First-principles data

Formula; Case; Theory; Remark; Result
the gas-phase reaction HF + cyclo[NHSiH2NHSiH2] → NH2SiH2NHSiH2F; "second reactant: a molecular model of a silazane ring of two Si; surface modeled: silicon nitride"; transition-state theory with Eckart tunneling on CCSD(T)//ωB97X-D3(BJ); "not checked against measurements; a structure keeps a stray imaginary mode"; "log10 of the bimolecular rate constant in cm³/(molecule·s) at 100 °C (high-pressure limit) -19.3; log10 of the bimolecular rate constant in cm³/(molecule·s) at 200 °C (high-pressure limit) -18.0; log10 of the bimolecular rate constant in cm³/(molecule·s) at 300 °C (high-pressure limit) -17.1; log10 of the bimolecular rate constant in cm³/(molecule·s) at 400 °C (high-pressure limit) -16.5"
Pca2₁ Hf₀.₅Zr₀.₅O₂; (001)-oriented film at +1% epitaxial strain, biaxial, one Hf₁₆Zr₁₆O₆₄ special quasirandom structure, uniform switching in which polar layers become spacers and vice versa; r²SCAN+rVV10; -; "mean anion–cation relative displacement 0.555 angstrom; path-averaged effective charge of an anion -1.92 e"
amorphous hydrogenated silicon carbonitride (a-SiCN:H) containing 39 at.% hydrogen (Si₃₆N₂₂C₂₈H₅₄ model); reaction Si-CH3 + H2S → Si-SH + CH4 of one molecule with one Si-CH3 bond, single typical site: bond length 1.87 Å, Si under attack with 1 H and 3 C neighbors, departing C with 3 H and 1 Si neighbors at 105°, 113° and 114° to the bond; r²SCAN+rVV10; "barely checked against measurements; the glass is a bond-switching model; probably about 0.2 eV too low, to judge by coupled cluster on molecules; the highest of 2 saddles"; "relative TS energy ΔETS (w.r.t. the gas-phase reactant and guest-free glass) 1.97 eV; barrier height from the molecule's lowest-energy configuration adjacent to the bond 2.29 eV"
Ga in place of one Co atom 0.9 Å below the Co/Si-terminated CoSi(100) surface; Ga relaxes off the site; BEEF-vdW on rescaled rev-vdW-DF2 geometries; "the same calculation in rev-vdW-DF2 missed its lab check on pure metals; the clean slab may be magnetic"; Ga-for-Co substitutional energy with μ(Ga) = E(GaH₃, gas) − (3/2)E(H₂, gas) and μ(Co) = E(FM bulk Co) per atom -0.59 eV
dipolar dissociation (DD) channel e⁻ + SeOF → O⁻ + [SeF]⁺ + e⁻ (gas phase); -; PBE0-D3(BJ)//ωB97X-D3(BJ); not checked against measurements; thermochemical reaction threshold ΔE(0 K) 12.75 eV
interstitial B at the coincidence interface of B20 CoSi(001) with O-terminated α-quartz SiO2(0001); most stable site, solute coverage 1 atom per 1.54 nm², 8:7 coincidence cell, 0° rotation, SiO₂ strained 2.9% and 1.8%; r²SCAN; "an idealized interface, with no sites tried inside the SiO2; the partner has distorted; the host has moments that may be an artifact; the interface was relaxed in a higher electronic state"; "distance between the boron solute and its closest cobalt neighbor 1.99 angstrom; distance between the boron solute and its closest silicon neighbor 2.33 angstrom; net atomic charge of the B solute (Bader) -0.27 e; Hirshfeld magnetic moment of the B solute 0.01 Bohr magnetons; B solute Voronoi volume 8.8 Å³"
clean monoclinic HfO₂(1̄11) surface; "surface O atom (bonded to 3 Hf, and to Hf of the adsorbate; 0.4 Å below the adsorbate-free surface's top heavy atom; one of 2 alike) beside the adsorbed product of the step HfCp(NMe2)3 → Hf(C5H5)(NMe2)2* + NMe2*, coverage = 0.76/nm2"; r²SCAN ΔSCF on r²SCAN+rVV10 geometries; "its lab check passed, but had no case like this; the product may have lower forms"; "oxygen 1s ionisation energy referred to the adsorbate-free surface's vacuum level after calibration against a single measured line 535.48 eV; O 1s binding energy shift relative to the substrate peak -0.01 eV; initial-state contribution to the O 1s core-level shift relative to the substrate peak 0.10 eV; O 1s XPS shift due to final-state effects, measured from the substrate's own peak -0.11 eV"
a-SiO₂ with 4.1 surface OH sites per nm²; "band of the bend of OH bonded to Si (the lower in wavenumber of 2 such; one mode per cell) at the reacting site after the step O-SiHCl2* + H2O → O-SiHCl(OH)* + HCl (earlier: SiHCl3 binds at O-H and loses Cl as HCl), in-plane cell area of 1.5 nm²"; rev-vdW-DF2; "not checked against measurements; one small patch, and a learned potential made the glass; the product may have lower forms"; infrared band strength per cell for out-of-plane polarisation 3.7 km/mol
amorphous InGaZnO_x (In/Ga/Zn molar ratio 5/1/3); "In atom (neighbours O at 2.06, 2.09, 2.13, 2.19 and 2.34 Å; nearest metal Zn at 3.13 Å; 4.54 Å from the defect) at an O vacancy (charge +1; the missing O was bonded to 2 In and 2 Zn; nearest metals Zn at 2.0 Å, Zn at 2.0 Å, In at 2.5 Å, In at 2.7 Å and Zn at 2.8 Å)"; LAK on r²SCAN geometries; "not checked against measurements; a learned potential made the glass; it may ionize in a larger cell; the isotropic part lacks core polarization; this form is never the stable one in HSE06"; "a_iso(¹¹⁵In) 101 MHz; smallest-magnitude principal value of the ¹¹⁵In hyperfine tensor 99.0 MHz; ¹¹⁵In hyperfine coupling tensor principal component (intermediate in magnitude) 99.0 MHz; ¹¹⁵In hyperfine coupling tensor principal component (largest in magnitude) 104 MHz"
gaseous ZnFI; name: fluoroiodozinc; ωB97M-V//ωB97X-D3(BJ); "not checked against measurements; probably a little low, as the bonds to iodine come out too short"; "vertical electron affinity 0.29 eV; vertical detachment energy of the anion 2.25 eV"
gaseous Mo(NtBu)F2; name: (tert-butylimido)difluoromolybdenum; B2GP-PLYP-D3(BJ)//ωB97X-D3(BJ); the singlet is spin-contaminated, so the true gap may differ much; electronic energy of the singlet state with respect to the triplet state 0.06 eV
bare Mo(110) surface; "surface Mo atom (bonded to 10 Mo, and to N of the adsorbate; 0.1 Å above the adsorbate-free surface's top heavy atom; one of 2 alike) beside intact adsorbed NH2, coverage = 0.89/nm2"; r²SCAN on r²SCAN+rVV10 geometries; -; "Bader atomic charge q(Mo) in the electronic ground state 0.27 e; Q_Bader of Mo (final state, incl. core-hole charge) -0.18 e"